At the r²SCAN level, BaPdInSn2 (space group I4mm) shows a DOS at EF of 0.32 per eV per atom. At the r²SCAN level, lanthanum magnesium ruthenium germanide (LaMgRu₂Ge₂) (space group P4mm) shows a DOS at EF of 0.38 per eV per atom.